First-principles data

At the r2SCAN level, Ca<sub>2</sub>(PO<sub>4</sub>)I (Pbcm) shows a density of 4.05 g/cm³, an energy above competing phases of 36 meV/atom and a cohesive energy of 5.38 eV/atom.
According to r2SCAN, K2Cu2GeS4 (P2/c) has a density of 3.48 g/cm³, an energy above competing phases of 8 meV/atom and a cohesive energy of 3.62 eV/atom.
According to r²SCAN+rVV10, CsTaN2 (I-42d) has a density of 6.78 g/cm³, an energy above competing phases of -256 meV/atom and a cohesive energy of 5.85 eV/atom.
At the r2SCAN level, delafossite CuAlO2 (R-3m) shows a density of 5.14 g/cm³, an energy above competing phases of -27 meV/atom and a cohesive energy of 5.58 eV/atom. Measurements on it find a density of 5.104 g/cm³ (rhombohedral, X-ray).
According to r2SCAN, LiVO2(OH)2 (Fdd2) (no spin) has a density of 2.76 g/cm³ and a cohesive energy of 4.69 eV/atom.
According to r2SCAN, HoNiCuSi<sub>2</sub> (P4/nmm) has a density of 7.62 g/cm³, an energy above competing phases of -3 meV/atom and a states at Fermi level of 0.37 per eV per atom.
According to r2SCAN, NiRhSb3Te (P21) has a density of 8.42 g/cm³, an energy above competing phases of 59 meV/atom, a cohesive energy of 3.67 eV/atom and a states at Fermi level of 0.15 per eV per atom.
At the r²SCAN+rVV10 level, Cs<sub>2</sub>Ta<sub>3</sub>SnSb<sub>4</sub> (R-3m) shows a density of 7.73 g/cm³, a cohesive energy of 4.52 eV/atom and a states at Fermi level of 0.196 per eV per atom.
According to LDA, Zn<sub>2</sub>GaSe<sub>3</sub>Br (P1) has a density of 5.28 g/cm³.
At the r2SCAN level, Sn<sub>2</sub>O<sub>3</sub> (P4<sub>2</sub>/m) shows a density of 6.24 g/cm³, an energy above competing phases of 60 meV/atom and a cohesive energy of 4.63 eV/atom.
According to r²SCAN+U, Sr<sub>2</sub>NiCoO<sub>6</sub> (P-3m1) has a density of 5.44 g/cm³ and an energy above competing phases of 23 meV/atom.
At the r2SCAN level, Ho<sub>2</sub>RuPt (P4/mmm) shows a density of 13.15 g/cm³, an energy above competing phases of 33 meV/atom and a states at Fermi level of 0.32 per eV per atom.
At the r²SCAN+rVV10 level, BaMnCuP<sub>2</sub> (I-4m2) shows a density of 5.28 g/cm³, a cohesive energy of 4.24 eV/atom and a states at Fermi level of 0.26 per eV per atom.
According to r²SCAN+rVV10, LaLuSe<sub>3</sub> (Cmcm) has a density of 6.94 g/cm³, an energy above competing phases of -10 meV/atom and a cohesive energy of 5.63 eV/atom.
According to r2SCAN, YGaSe<sub>2</sub> (R-3m) has a density of 4.95 g/cm³, an energy above competing phases of 136 meV/atom and a cohesive energy of 4.41 eV/atom.
At the r2SCAN level, Co<sub>2</sub>NiGa<sub>3</sub> (Cmmm) shows a density of 9.05 g/cm³, an energy above competing phases of 19 meV/atom, a cohesive energy of 4.02 eV/atom and a states at Fermi level of 0.31 per eV per atom.